Simulation summary

Within SevenNet-0 (machine-learned potential), In5Ga2PAs6 in R3m (+1.5% biaxial strain in the (0001) plane) is found to have a total energy per atom referenced to zero strain of 3.354 meV per atom and a half-trace of the in-plane stress tensor (compression negative) of 1.251 GPa.